DFT results

pseudomorphic Si0.5Ge0.5(001)-2×1 on the Si lattice (−2.0% strain), with co-adsorbed H on sites surrounding the reaction site, reaction SiHCl3(g) → SiHCl2* + Cl* (dissociative adsorption; SiHCl2 goes to the Ge atom and Cl to the Si atom) at the two atoms of one dimer (bare Si and bare Ge), 2.36 nm² cell
functional: transition-state theory on HSE06-D3(BJ)//r2SCAN+rVV10 with a ωB97M-V cluster correction
remark: r2SCAN+rVV10 missed its lab check on barriers; a barrierless path may exist; one random arrangement of the alloy
decadic logarithm of the rate per available site in 1/s, from the gas phase over the barrier, at 1 Torr and 400 °C: 1.8
decadic logarithm of the rate per available site in 1/s, from the gas phase over the barrier, at 1 Torr and 600 °C: 1.7
decadic logarithm of the rate per available site in 1/s, from the gas phase over the barrier, at 1 Torr and 800 °C: 1.7
decadic logarithm of the rate per available site in 1/s, from the gas phase over the barrier, at 1 Torr and 1000 °C: 1.7
log10 of the rate coefficient in s⁻¹ for crossing the barrier out of the adsorbed state at 400 °C: 8.8
log10 of the rate coefficient in s⁻¹ for crossing the barrier out of the adsorbed state at 600 °C: 9.4

amorphous SiO2 with a surface OH concentration of 4.1 × 10¹⁴ cm⁻², etch step (*O)SiF3 + CH2F2(g) → *OCH2F + SiF4(g) (CH2F2 breaking the last Si-O back bond; once the site has reacted with 2 HF), at the Si that starts bonded to F at 1.56, F at 1.57, F at 1.57 and O at 1.60 Å, whose 1.60 Å bond breaks, 1.45 nm² cell
functional: transition-state theory on HSE06-D3(BJ)//r2SCAN+rVV10
remark: r2SCAN+rVV10 missed its lab check on barriers; one patch of a glass that a learned potential made; one site of one small amorphous model; the surface is metastable, as it has a lower form
log base 10 of the number of barrier crossings per second per open site from the gas at 25 °C and 1 Torr: -31.6
log base 10 of the number of barrier crossings per second per open site from the gas at 250 °C and 1 Torr: -17.6
log base 10 of the number of barrier crossings per second per open site from the gas at 600 °C and 1 Torr: -9.8
common logarithm of the rate coefficient in s⁻¹ for crossing the barrier from the adsorbed state at 25 °C: -25.1
common logarithm of the rate coefficient in s⁻¹ for crossing the barrier from the adsorbed state at 250 °C: -9.5
common logarithm of the rate coefficient in s⁻¹ for crossing the barrier from the adsorbed state at 600 °C: -1.1

hydroxyl-terminated α-Al2O3(0001), 15.3 bridging OH per nm², reaction O-H* + B2H6 → O-B2H5* + H2 (first ligand exchange), 1.37 nm² cell
functional: transition-state theory on r2SCAN+rVV10
remark: this method missed its lab check on barriers; a lower path may exist; other bonds change too
decadic logarithm of the rate per available site in 1/s, from the gas phase over the barrier, at 1 Torr and 100 °C: -16.1
decadic logarithm of the rate per available site in 1/s, from the gas phase over the barrier, at 1 Torr and 200 °C: -12.3
decadic logarithm of the rate per available site in 1/s, from the gas phase over the barrier, at 1 Torr and 300 °C: -9.8
decadic logarithm of the rate per available site in 1/s, from the gas phase over the barrier, at 1 Torr and 400 °C: -8.0

bare TiN(100) surface, etch step *NH + HF(g) → F (on 1 Ti) + *NH-H (HF splitting its H-F bond; once the site has reacted with 1 HF), 1.16 nm² cell
functional: transition-state theory on r2SCAN+rVV10
remark: not checked against measurements; a barrierless path may exist; a higher saddle may lie on the way
log10 of the rate in s⁻¹ at which a free site reacts over the barrier with the gas at 1 Torr, 600 °C: 4.0
log10 of the unimolecular rate constant in s⁻¹ at 25 °C, adsorbed state to transition state: -3.9
log10 of the unimolecular rate constant in s⁻¹ at 250 °C, adsorbed state to transition state: 3.5
log10 of the unimolecular rate constant in s⁻¹ at 600 °C, adsorbed state to transition state: 7.4

otherwise H-covered Si(001) with a (2×1) reconstruction, reaction SiHCl3(g) → SiCl3* + H* (dissociative adsorption) at neighbouring atoms of two dimers in one row (bare Si and bare Si), 2.36 nm² cell
functional: transition-state theory on RPBE//r2SCAN+rVV10
remark: r2SCAN+rVV10 missed its lab check on barriers
decadic logarithm of the rate per available site in 1/s, from the gas phase over the barrier, at 1 Torr and 400 °C: -0.8
decadic logarithm of the rate per available site in 1/s, from the gas phase over the barrier, at 1 Torr and 600 °C: -0.1
decadic logarithm of the rate per available site in 1/s, from the gas phase over the barrier, at 1 Torr and 800 °C: 0.3
decadic logarithm of the rate per available site in 1/s, from the gas phase over the barrier, at 1 Torr and 1000 °C: 0.7

H-covered Ge(111), reaction SnH4(g) + H* → SnH3* + H2(g) (exchange with a surface group; the two bonds swap partners) at a surface Ge atom, 1.25 nm² cell
functional: transition-state theory on HSE06-D3(BJ)//r2SCAN+rVV10
remark: not checked against measurements
decadic logarithm of the rate per available site in 1/s, from the gas phase over the barrier, at 1 Torr and 300 °C: -9.4
decadic logarithm of the rate per available site in 1/s, from the gas phase over the barrier, at 1 Torr and 400 °C: -7.5
decadic logarithm of the rate per available site in 1/s, from the gas phase over the barrier, at 1 Torr and 500 °C: -6.0
log10 of the rate coefficient in s⁻¹ for crossing the barrier out of the adsorbed state at 300 °C: -2.1
log10 of the rate coefficient in s⁻¹ for crossing the barrier out of the adsorbed state at 400 °C: 0.0
log10 of the rate coefficient in s⁻¹ for crossing the barrier out of the adsorbed state at 500 °C: 1.6

fluorinated wurtzite ZnO(10-10), with 11.9 F per nm², ligand transfer F* + SOCl2 → Cl* + SOFCl, which hands Cl to a top Zn atom (originally bonded to 4 F and 1 O), 1.34 nm² cell
functional: transition-state theory on r2SCAN+rVV10
remark: this method missed its lab check on barriers; the products lie above the transition state; the surface is metastable, as it has a lower form
log10 of the rate in s⁻¹ at which a free site reacts over the barrier with the gas at 1 Torr, 150 °C: -0.5
log10 of the rate in s⁻¹ at which a free site reacts over the barrier with the gas at 1 Torr, 250 °C: -0.3
log10 of the rate in s⁻¹ at which a free site reacts over the barrier with the gas at 1 Torr, 350 °C: -0.2
log10 of the unimolecular rate constant in s⁻¹ at 150 °C, adsorbed state to transition state: 5.2
log10 of the unimolecular rate constant in s⁻¹ at 250 °C, adsorbed state to transition state: 6.6
log10 of the unimolecular rate constant in s⁻¹ at 350 °C, adsorbed state to transition state: 7.5

otherwise H-passivated 4H-SiC(000-1), reaction SiH2Cl2(g) → SiH2Cl* + Cl* (dissociative adsorption) at two neighbouring top atoms (bare C and bare C), 0.98 nm² cell
functional: transition-state theory on HSE06-D3(BJ)//r2SCAN+rVV10
remark: r2SCAN+rVV10 missed its lab check on barriers; a barrierless path may exist; a spin crossing wasn't calculated; its electronic state is in doubt
decadic logarithm of the rate per available site in 1/s, from the gas phase over the barrier, at 1 Torr and 1100 °C: 2.0
decadic logarithm of the rate per available site in 1/s, from the gas phase over the barrier, at 1 Torr and 1350 °C: 2.1
decadic logarithm of the rate per available site in 1/s, from the gas phase over the barrier, at 1 Torr and 1600 °C: 2.2
log10 of the rate coefficient in s⁻¹ for crossing the barrier out of the adsorbed state at 1100 °C: 10.4
log10 of the rate coefficient in s⁻¹ for crossing the barrier out of the adsorbed state at 1350 °C: 10.6
log10 of the rate coefficient in s⁻¹ for crossing the barrier out of the adsorbed state at 1600 °C: 10.8

bare Cu2O(111) surface, ligand transfer O* + SF4 → O-SF3* + F*, which hands F to a top Cu atom (originally bonded to 1 O), 1.24 nm² cell
functional: transition-state theory on r2SCAN+rVV10
remark: not checked against measurements; a barrierless path may exist; much of the barrier may be the way back from a partly reacted state
log10 of the rate in s⁻¹ at which a free site reacts over the barrier with the gas at 1 Torr, 250 °C: 4.5
log10 of the rate in s⁻¹ at which a free site reacts over the barrier with the gas at 1 Torr, 350 °C: 4.1
log10 of the unimolecular rate constant in s⁻¹ at 150 °C, adsorbed state to transition state: 5.3
log10 of the unimolecular rate constant in s⁻¹ at 250 °C, adsorbed state to transition state: 6.7
log10 of the unimolecular rate constant in s⁻¹ at 350 °C, adsorbed state to transition state: 7.7

H-covered 2×2 GaN(0001) with adsorbed N adatoms, reaction H(g) + H* → H2(g) (abstraction by a radical) at a surface N adatom, 1.05 nm² cell
functional: transition-state theory on ωB97M-V//r2SCAN+rVV10
remark: r2SCAN+rVV10 missed its lab check on barriers
decadic logarithm of the rate per available site in 1/s, from the gas phase over the barrier, at 1 Torr and 700 °C: 2.6
decadic logarithm of the rate per available site in 1/s, from the gas phase over the barrier, at 1 Torr and 900 °C: 3.2
decadic logarithm of the rate per available site in 1/s, from the gas phase over the barrier, at 1 Torr and 1100 °C: 3.6

hydroxylated monoclinic HfO2(001), with 7.6 bridging OH per nm², reaction O-H* + WF6 → O-WF5* + HF (first ligand exchange), 1.06 nm² cell
functional: transition-state theory on RPBE//r2SCAN+rVV10
remark: r2SCAN+rVV10 missed its lab check on barriers; a barrierless path may exist; other bonds change too; the saddle may be that of another motion
decadic logarithm of the rate of passage over the barrier (s⁻¹ per empty site) starting from gas at 1 Torr and 200 °C: -12.6
decadic logarithm of the rate of passage over the barrier (s⁻¹ per empty site) starting from gas at 1 Torr and 300 °C: -10.6
decadic logarithm of the rate of passage over the barrier (s⁻¹ per empty site) starting from gas at 1 Torr and 400 °C: -9.1

otherwise clean GaAs(001)-β2(2×4), reaction H2(g) + Cl* → H* + HCl(g) (exchange with a surface group; the molecule's H atom bonds to the surface group's Cl atom, and the rest of the molecule stays on the surface) at a surface Ga atom at the trench's edge, a neighbouring As bears H, 2.55 nm² cell
functional: transition-state theory on RPBE//r2SCAN+rVV10
remark: not checked against measurements
decadic logarithm of the rate per available site in 1/s, from the gas phase over the barrier, at 1 Torr and 400 °C: -9.8
decadic logarithm of the rate per available site in 1/s, from the gas phase over the barrier, at 1 Torr and 550 °C: -7.3
decadic logarithm of the rate per available site in 1/s, from the gas phase over the barrier, at 1 Torr and 700 °C: -5.6

surface site with coordination number 5 on α-AlF3(01-12), ligand transfer F* + SiHCl(CH3)2 → Cl* + SiHF(CH3)2, which hands Cl to a top Al atom (originally bonded to 5 F), 1.92 nm² cell
functional: transition-state theory on HSE06-D3(BJ)//r2SCAN+rVV10
remark: r2SCAN+rVV10 missed its lab check on barriers; the products lie above the transition state
log10 of the rate in s⁻¹ at which a free site reacts over the barrier with the gas at 1 Torr, 150 °C: 3.9
log10 of the rate in s⁻¹ at which a free site reacts over the barrier with the gas at 1 Torr, 250 °C: 3.2
log10 of the rate in s⁻¹ at which a free site reacts over the barrier with the gas at 1 Torr, 350 °C: 2.7
log10 of the unimolecular rate constant in s⁻¹ at 150 °C, adsorbed state to transition state: 4.6
log10 of the unimolecular rate constant in s⁻¹ at 250 °C, adsorbed state to transition state: 6.1
log10 of the unimolecular rate constant in s⁻¹ at 350 °C, adsorbed state to transition state: 7.0

bare Pd(111), etch step CHF3(g) → CHF2 (on 1 Pd) + F (on 3 Pd) (CHF3 breaking its C-F bond), 1.05 nm² cell
functional: transition-state theory on rev-vdW-DF2//r2SCAN+rVV10
remark: not checked against measurements; its electronic state is in doubt
log10 of the rate in s⁻¹ at which a free site reacts over the barrier with the gas at 1 Torr, 25 °C: -26.0
log10 of the rate in s⁻¹ at which a free site reacts over the barrier with the gas at 1 Torr, 250 °C: -13.6
log10 of the rate in s⁻¹ at which a free site reacts over the barrier with the gas at 1 Torr, 600 °C: -6.7
log10 of the unimolecular rate constant in s⁻¹ at 25 °C, adsorbed state to transition state: -18.3
log10 of the unimolecular rate constant in s⁻¹ at 250 °C, adsorbed state to transition state: -5.1

clean Si(001)-2×1, with one Ga atom in the nearest like top site that isn't bonded to the site, reaction SiH4(g) → SiH3* + H* (dissociative adsorption) at the two atoms of one dimer (bare Si and bare Si), 2.36 nm² cell
functional: transition-state theory on HSE06-D3(BJ)//r2SCAN+rVV10
remark: r2SCAN+rVV10 missed its lab check on barriers
decadic logarithm of the rate per available site in 1/s, from the gas phase over the barrier, at 1 Torr and 400 °C: 3.7
decadic logarithm of the rate per available site in 1/s, from the gas phase over the barrier, at 1 Torr and 600 °C: 3.6
decadic logarithm of the rate per available site in 1/s, from the gas phase over the barrier, at 1 Torr and 800 °C: 3.5
decadic logarithm of the rate per available site in 1/s, from the gas phase over the barrier, at 1 Torr and 1000 °C: 3.5
log10 of the rate coefficient in s⁻¹ for crossing the barrier out of the adsorbed state at 400 °C: 9.4
log10 of the rate coefficient in s⁻¹ for crossing the barrier out of the adsorbed state at 600 °C: 10.0

2×1-reconstructed clean Ge(001), reaction SiH3CH3(g) → SiH2CH3* + H* (dissociative adsorption; SiH2CH3 goes to the Ge atom and H to the B atom) at the two atoms of one dimer (bare Ge and bare B), 2.56 nm² cell
functional: transition-state theory on rev-vdW-DF2//r2SCAN+rVV10
remark: r2SCAN+rVV10 missed its lab check on barriers; a barrierless path may exist; a higher saddle may lie on the way; a lower path may exist; the saddle covers only a later part of the step; the saddle may be that of another motion
decadic logarithm of the rate per available site in 1/s, from the gas phase over the barrier, at 1 Torr and 300 °C: 4.6
decadic logarithm of the rate per available site in 1/s, from the gas phase over the barrier, at 1 Torr and 400 °C: 4.2
decadic logarithm of the rate per available site in 1/s, from the gas phase over the barrier, at 1 Torr and 500 °C: 3.9
log10 k (s⁻¹) for barrier crossing from the initial state of the path, 300 °C: 11.8
log10 k (s⁻¹) for barrier crossing from the initial state of the path, 400 °C: 12.0
log10 k (s⁻¹) for barrier crossing from the initial state of the path, 500 °C: 12.0